First-principles data

crystal, theory, remark, "surface-diffusion hop rate per path, lowest-barrier direction, 25 °C [s⁻¹]", "surface-diffusion hop rate per path, lowest-barrier direction, 100 °C [s⁻¹]", "surface-diffusion hop rate per path, lowest-barrier direction, 250 °C [s⁻¹]", "surface-diffusion hop rate per path, lowest-barrier direction, 400 °C [s⁻¹]"
lone Cu adatom on an Ni-doped Cu(111) surface (1/4 of top-layer sites substituted), transition-state theory on RPBE with r2SCAN+rVV10's prefactor, not checked against measurements; the added element's arrangement is assumed, 1.6e+09, 6.7e+09, 3.4e+10, 8.4e+10
single Mo adatom on the Ru(0001) surface whose outermost layer is one-quarter Al, transition-state theory on PBEsol, not checked against measurements; the added element's arrangement is assumed, 2.8e-12, 1.9e-07, 0.064, 73